With r²SCAN+rVV10, we obtain for La-doped monoclinic Hf0.5Zr0.5O2 (P21/c) with 6.25% of cation sites doped, charge-compensating O vacancies on 1.56% of O sites and uncompensated O vacancies on a further 1.56% (stress-free, one quasi-random Hf15Zr15La2O62 cell) (remark: not checked against measurements) an energy above the polar orthorhombic phase (Pca2_1) of -11.6 meV per formula unit.
With GGA-PBEsol, we obtain for Ca,Mo co-doped antipolar orthorhombic Pbca HfO2 with 3.12% Ca and 3.12% Mo on the cation sites (stress-free, one quasi-random Hf30CaMoO64 cell) (remark: not checked against measurements) an energy above the polar orthorhombic phase (Pca2_1) of -17.2 meV per formula unit.
With HSE06 on r²SCAN+rVV10 geometries, we obtain for monoclinic (P21/c) HfO2 with Si on 6.25% of the cation sites and Ti on 6.25% of the cation sites (stress-free, one quasi-random Hf28Si2Ti2O64 cell) (remark: not checked against measurements; the polar phase is strongly distorted; a more distorted form of the stress-free monoclinic phase is lower) an energy above the polar orthorhombic phase (Pca2_1) of -43.6 meV per formula unit.
Calculations on magnesium-doped Hf0.75Zr0.25O2, antipolar orthorhombic phase (Pbca), 3.12% of cation sites doped, 1.56% of oxygen sites vacant as compensation (stress-free, one quasi-random Hf23Zr8MgO63 cell) with r²SCAN+rVV10 (remark: not checked against measurements) yield an energy above the polar orthorhombic phase (Pca2_1) of -17.6 meV per formula unit.
With GGA-PBEsol, we obtain for Ca/Ta co-substituted Hf0.5Zr0.5O2 (monoclinic, P21/c) with cation fractions of 3.12% and 6.25%, respectively (stress-free, one quasi-random Zr15Hf14Ta2CaO64 cell) (remark: not checked against measurements) an energy above the polar orthorhombic phase (Pca2_1) of -54.0 meV per formula unit.
Calculations on antipolar orthorhombic (Pbca) ZrO2 with S on 3.12% of the anion sites (stress-free, Zr32O62S2 cell) with r²SCAN (remark: not checked against measurements) yield an energy above the polar orthorhombic phase (Pca2_1) of -18.3 meV per formula unit.
With LDA, we obtain for P21/c-phase ZrO2 with 6.25% of the cation sites taken by Sc and 3.12% of the anion sites taken by H (stress-free, one quasi-random Zr30Sc2O62H2 cell) (remark: not checked against measurements) an energy above the polar orthorhombic phase (Pca2_1) of -44.2 meV per formula unit.
Calculations on antipolar orthorhombic (Pbca) ZrO2 with Y on 12.5% of the cation sites and W on 6.25% of the cation sites (stress-free, one quasi-random Zr26Y4W2O64 cell) with r²SCAN (remark: not checked against measurements) yield an energy above the polar orthorhombic phase (Pca2_1) of -1.9 meV per formula unit.
With HSE06 on r²SCAN+rVV10 geometries, we obtain for praseodymium-doped ZrO2, antipolar orthorhombic phase (Pbca), 6.25% of cation sites doped, 1.56% of oxygen sites vacant as compensation (stress-free, one quasi-random Zr30Pr2O63 cell) (remark: not checked against measurements) an energy above the polar orthorhombic phase (Pca2_1) of -0.8 meV per formula unit.
Calculations on ZrO2, tetragonal, S.G. P42/nmc, cation sites 6.25% Ba and 6.25% W (stress-free, one quasi-random Zr28Ba2W2O64 cell) with HSE06 on r²SCAN+rVV10 geometries (remark: the same calculation in r2SCAN+rVV10 missed its lab check; the tetragonal cell is distorted, and is tetragonal only on average) yield an energy above the polar orthorhombic phase (Pca2_1) of -21.9 meV per formula unit.
Calculations on Ca/Nb co-substituted ZrO2 (monoclinic, P21/c) with cation fractions of 6.25% and 12.5%, respectively (stress-free, one quasi-random Zr26Nb4Ca2O64 cell) with GGA-PBEsol (remark: not checked against measurements) yield an energy above the polar orthorhombic phase (Pca2_1) of -64.2 meV per formula unit.
Calculations on ZrO2, tetragonal, S.G. P42/nmc, cation sites 3.12% Ge and 3.12% Ce (stress-free, one quasi-random Zr30GeCeO64 cell) with GGA-PBEsol (remark: the same calculation in r2SCAN+rVV10 missed its lab check) yield an energy above the polar orthorhombic phase (Pca2_1) of -7.9 meV per formula unit.
With r²SCAN, we obtain for HfO2, tetragonal, S.G. P42/nmc, cation sites 6.25% Ba and 6.25% W (stress-free, one quasi-random Hf28Ba2W2O64 cell) (remark: the same calculation in r2SCAN+rVV10 missed its lab check; the tetragonal cell is distorted, and is tetragonal only on average) an energy above the polar orthorhombic phase (Pca2_1) of -4.9 meV per formula unit.
With GGA-PBEsol, we obtain for ZrO2, tetragonal, S.G. P42/nmc, cation sites 3.12% Sr and 3.12% Mo (stress-free, one quasi-random Zr30SrMoO64 cell) (remark: the same calculation in r2SCAN+rVV10 missed its lab check) an energy above the polar orthorhombic phase (Pca2_1) of 1.9 meV per formula unit.
With r²SCAN+rVV10, we obtain for (Sc, H)-codoped Pbcn HfO2 with 3.12% of the cations replaced by Sc and 1.56% of the anions by H (stress-free, one quasi-random Hf31ScO63H cell) (remark: not checked against measurements) an energy above the polar orthorhombic phase (Pca2_1) of 73.2 meV per formula unit.
With LDA, we obtain for antipolar orthorhombic (Pbca) Hf0.5Zr0.5O2 with Sc on 6.25% of the cation sites and H on 3.12% of the anion sites (stress-free, one quasi-random Hf15Zr15Sc2O62H2 cell) (remark: not checked against measurements) an energy above the polar orthorhombic phase (Pca2_1) of -11.6 meV per formula unit.